Calculated properties

According to PBEsol, a neutral vacant O site in rubidium gold oxide (Rb$_{7}$Au$_{5}$O$_{2}$) (Immm) (28-atom supercell) (remark: doubtful: a label or description may not fit the structure that was computed) has a calculated energy of the lowest unoccupied state relative to the highest occupied state of 0.135 eV.

At the r2SCAN+rVV10 level, Si replacing Sb in SbAsTe$_{3}$ (C2/m) (substitution level 1/6) shows a calculated energy of the lowest unoccupied state relative to the highest occupied state of 0.000 eV.

At the PBEsol level, YH2Cl (P6/mmm) shows a calculated energy of the lowest unoccupied state relative to the highest occupied state of 0.000 eV.

At the HSE06 level, Si replacing Al in Ta-Fe-Al compound TaFe$_{2}$Al (P4/mmm) (substitution level 1/8) shows a calculated energy of the lowest unoccupied state relative to the highest occupied state of 0.000 eV and a maximum site-projected spin moment of 0.203 μB.